First-principles data

r2SCAN ΔSCF on r2SCAN+rVV10 geometries run on clean W(110), O atom (in CO; bonded to C, and to W of the surface) of the adsorbed product of the step Ni(CO)4 → Ni(CO)3* + CO*, surface coverage 0.88 nm⁻² (remark: not checked against measurements; the product may have lower forms) finished: ΔBE(O 1s) vs. O bonded to C in Ni(CO)₄(g) (adsorbate-free surface work function Φ added) = -4.38 eV, O 1s BE shift, initial-state part (adsorbate-free surface WF added, reference: O bonded to C in gas-phase Ni(CO)₄) = -0.79 eV, O 1s BE shift due to final-state effects, referenced to O bound to C in Ni(CO)₄ vapor (WF of the adsorbate-free surface added to the BE) = -3.59 eV
LAK ΔSCF on r2SCAN geometries run on amorphous mixed oxide of indium, gallium and zinc in the atomic proportions 3:2:1, O atom (neighbours Ga at 1.81 Å (which has 4 O), In at 2.14 Å (6 O), In at 2.21 Å (5 O); 3.12 Å from the defect) at an O vacancy (charge 0; the missing O was bonded to 1 In, 1 Ga and 2 Zn; nearest metals Ga at 1.7 Å, Zn at 2.0 Å, In at 2.4 Å, Zn at 2.5 Å and Ga at 3.2 Å) (remark: not checked against measurements; a learned potential made the glass) finished: ΔBE(O 1s) relative to the O mean in the defect-free film = -0.18 eV
LAK ΔSCF on r2SCAN geometries run on In-Ga-O in the amorphous phase (In:Ga at. ratio 1:2), O atom (neighbours Ga at 1.75 Å (which has 3 O), In at 2.15 Å (5 O), In at 2.26 Å (7 O); 2.79 Å from the defect) at an O vacancy (charge +2; the missing O was bonded to 2 Ga; nearest metals Ga at 2.2 Å, Ga at 2.7 Å, Ga at 2.9 Å, In at 3.4 Å and In at 3.5 Å) (remark: not checked against measurements; a learned potential made the glass; without the cell's charged background, about 0.2 eV higher per unit of positive charge) finished: ΔBE(O 1s) relative to the O mean in the defect-free film = 0.26 eV
HSE06 ΔSCF run on Al₂O₃ on (0001) Al₀.₂₅Ga₀.₇₅N, O atom (bonded to 4 Al at 1.83 to 1.98 Å; 2.4 Å from the defect's centre; 2.7 Å into the amorphous Al2O3 from the interface at the Ga face (0001) of Al0.25Ga0.75N) at an O vacancy with added F (charge +1; 0.8 Å into the amorphous Al2O3 from the interface at the Ga face (0001) of Al0.25Ga0.75N) in a stack (remark: atoms' shifts narrowly missed their lab check; one small model of the interface; the glass has partly ordered) finished: O 1s core-level shift with respect to the mean binding energy in the interior of a-Al₂O₃ without the defect = 1.37 eV
HSE06 ΔSCF on r2SCAN+rVV10 geometries run on ZrO₂(-111) (monoclinic, hydroxylated, bridging OH at 4.5 nm⁻²), O atom (bonded to Mo; accepting an H bond from O) of intact adsorbed MoOCl4, surface coverage 0.75 nm⁻² (remark: not checked against measurements; a bond of the surface opens) finished: ΔBE(O 1s) vs. O bonded to Mo in MoOCl₄(g) = -2.84 eV
PBEsol ΔSCF on r2SCAN+rVV10 geometries run on hydroxylated hexagonal La2O3(0001), with 10.0 OH per nm², surface O atom (bonded to 3 La, and to In of the adsorbate; 0.8 Å below the adsorbate-free surface's top heavy atom) beside the adsorbed product of the step O-H* + InMe3 → O-InMe2* + CH4, coverage 0.83 per nm² (remark: its lab check passed, but had no case like this; one of several forms of this termination; the surface is metastable, as it has a lower form; the substrate's O line converged slowly; the product may have lower forms; a little less sure, as it converged slowly) finished: O 1s binding energy shift relative to the substrate peak = 0.50 eV
r2SCAN ΔSCF on HSE06+D3(BJ) geometries run on a-HfO₂ on monolayer MoS₂, O atom (bonded to 1 H at 0.97 Å and 2 Hf at 2.10 to 2.17 Å; bonded to the added H; 1.1 Å into the amorphous HfO2 from the interface) at Cl on S's site with added H (charge +1; spin moment 1 μB; 0.6 Å into the monolayer MoS2 from the interface) in a stack (remark: atoms' shifts narrowly missed their lab check; one small model of the interface; the mean of any spin-split line) finished: O 1s core-level shift with respect to the mean binding energy in the interior of a-HfO₂ without the defect = 1.62 eV
LAK ΔSCF on r2SCAN geometries run on amorphous mixed oxide of indium, gallium and zinc in the atomic proportions 1:4:1, O atom (neighbours Ga at 1.82 Å (which has 4 O), Ga at 1.85 Å (4 O), Zn at 2.02 Å (5 O)), sample 6, generated by quenching, no defect introduced (remark: not checked against measurements; a learned potential made the glass) finished: ΔBE(O 1s) relative to the O mean in the defect-free film = -0.30 eV
r2SCAN ΔSCF run on amorphous HfO2 between TaN(001) electrodes with 4.8 more O per nm², O atom (bonded to 1 Ta at 2.10 Å and 3 Hf at 2.12 to 2.34 Å; 2.6 Å from the defect's centre; 2.0 Å into the amorphous HfO2 from the electrode's outer plane) at an O vacancy (2.0 Å into the amorphous HfO2 from the electrode's outer plane) in a stack (remark: atoms' shifts narrowly missed their lab check; one small model of the interface; the stack has a lower, rebuilt form; includes a wider rearrangement of the stack; atoms move off their sites) finished: O 1s binding energy shift with respect to the same atom without the defect = 0.02 eV
r2SCAN ΔSCF on r2SCAN+rVV10 geometries run on TiN(100) (clean surface), O atom (bonded to S, and to Ti of the surface; one of 2 alike) of intact adsorbed SO2, surface coverage 0.86 nm⁻² (remark: not checked against measurements) finished: ΔBE(O 1s) vs. O bonded to S in SO₂(g) (adsorbate-free surface work function Φ added) = -6.23 eV, O 1s BE shift, initial-state part (adsorbate-free surface WF added, reference: O bonded to S in gas-phase SO₂) = -2.69 eV, O 1s BE shift due to final-state effects, referenced to O bound to S in SO₂ vapor (WF of the adsorbate-free surface added to the BE) = -3.54 eV
r2SCAN ΔSCF run on amorphous In-Ga oxide (In:Ga = 3:1), O atom (neighbours Ga at 1.84 Å (which has 5 O), Ga at 2.01 Å (6 O), In at 2.14 Å (5 O), In at 2.33 Å (5 O); 2.84 Å from the defect) at an O vacancy holding one H (charge +1; as H on metal; the missing O was bonded to 4 In; nearest metals In at 2.2 Å, In at 2.4 Å, In at 2.6 Å, In at 2.7 Å and Ga at 2.9 Å) (remark: not checked against measurements; a learned potential made the glass; without the cell's charged background, about 0.2 eV higher per unit of positive charge) finished: ΔBE(O 1s) relative to the O mean in the defect-free film = 0.51 eV
HSE06 ΔSCF on r2SCAN geometries run on amorphous mixed oxide of indium, gallium and zinc in the atomic proportions 2:1:2, O atom (of a hydroxyl; neighbours In at 2.07 Å (which has 6 O), In at 2.17 Å (5 O); H at 0.979 Å; 0.98 Å from the defect) at interstitial H (charge +1; as a hydroxyl; nearest metals In at 2.5 Å, In at 2.5 Å, In at 2.7 Å, Zn at 3.0 Å and In at 3.3 Å) (remark: a learned potential made the glass; without the cell's charged background, about 0.2 eV higher per unit of positive charge) finished: ΔBE(O 1s) relative to the O mean in the defect-free film = 1.08 eV